With PET-OMAD-S (machine-learned potential), we obtain for the (11-20) surface of BaCd2P2 (space group P-3m1) (8.9 Å film) a surface energy of 0.64 J m-2.

With PET-MAD-S 1.6 (machine-learned potential), we obtain for the (110) surface of Li (space group Im-3m) (4.9 Å film) a surface energy of 0.52 J m-2.

Calculations on the (11-20) surface of InAlNSb (space group P3m1) (3.9 Å film) with DFT-PBE yield a surface energy of 0.14 J m-2.

With rigid-ion Morse (force field), we obtain for a (0001) slab of quartz (silica) (space group P3221, no. 154) (16.3 Å thick film) a surface energy of 2.59 J m-2. As measured, SiO2 (quartz, P3121) has a mean surface energy of 0.78 J/m² (powder).

With PET-MAD-S 1.6 (machine-learned potential), we obtain for a (010) slab of gallium aluminum arsenide (Ga3AlAs4) (space group Cm, no. 8) (8.2 Å thick film) a surface energy of 0.72 J m-2.

Calculations on a (010) slab of BaSrBi intermetallic (space group Imm2, no. 44) (10.6 Å thick film) with PET-MAD-S 1.6 (machine-learned potential) yield a surface energy of 0.45 J m-2.

Calculations on a (110)-oriented CoSbO4 surface (space group Imma, no. 74) (6.3 Å thick film) with vdW-DF yield a surface energy of 0.94 J m-2.

With DFT-PBEsol, we obtain for a (11-20) slab of niobium molybdenum nitride (NbMoN2) (space group P-6m2, no. 187) (8.8 Å thick film) a surface energy of 1.96 J m-2.

With PET-OMAD-S (machine-learned potential), we obtain for a (0001)-oriented D019 Ti3Ga surface (11.5 Å thick film) a surface energy of 1.88 J m-2.

Calculations on the (11-20) surface of TaNbN2 (space group P-6m2) (5.9 Å film) with SevenNet-0 (machine-learned potential) yield a surface energy of 2.09 J m-2.

Calculations on the (100) surface of orthorhombic NiGe (space group Pnma) (10.6 Å film) with PET-OMat-S (machine-learned potential) yield a surface energy of 1.63 J m-2.

With DFT-PBE, we obtain for a (001) slab of indium aluminum oxide (InAlO3) (space group C2/m, no. 12) (11.7 Å thick film) a surface energy of 1.37 J m-2.

Calculations on a (100) slab of cobalt nickel silicide (Co2NiSi6) (space group Immm, no. 71) (3.8 Å thick film) with DFT-PBE yield a surface energy of 1.52 J m-2.

Calculations on a (11-20)-oriented Co2AsI surface (space group P-6m2, no. 187) (10.8 Å thick film) with DFT-r2SCAN (remark: doubtful: it includes the strain energy of another functional's geometry) yield a surface energy of 0.45 J m-2.

With DFT-PBE, we obtain for the (001) surface of rock-salt HfN (space group Fm-3m) (9.1 Å film) a surface energy of 1.55 J m-2.

Calculations on a (11-20)-oriented PtCoO2 delafossite surface (8.4 Å thick film) with LDA+U (remark: doubtful: it includes the strain energy of another functional's geometry) yield a surface energy of 2.32 J m-2.